Computed values

Q: What does HSE06 give for a substitutional Al impurity at the Zr site in monoclinic ZrO2 [P21/c, no. 14] (charge +1, spin 1, about C1 symmetry, nucleus: Zr with 7 O at 2.03 to 2.28 Å, 2.28 Å from the atom with the most spin) (remark: a lower, rearranged state exists; the isotropic part is numerically unsure by about 3 MHz; the isotropic part lacks core polarization)?
A: The isotropic ⁹¹Zr hyperfine coupling a is 9.40 MHz.

Task: estimate the DD-PBE0 on HSE06 geometries result for a substitutional Ga impurity at the Hf site in HfZrO4 [Pc, no. 7] (polar orthorhombic phase, Hf and Zr in alternate (001) planes, charge 0, spin 1/2, about C1 symmetry, nucleus: Zr with 7 O at 2.01 to 2.36 Å, 2.36 Å from the atom with the most spin) (remark: a lower, rearranged state exists; the isotropic part is numerically unsure by about 3 MHz; the isotropic part lacks core polarization).
Answer: isotropic ⁹¹Zr hyperfine coupling a 5.65 MHz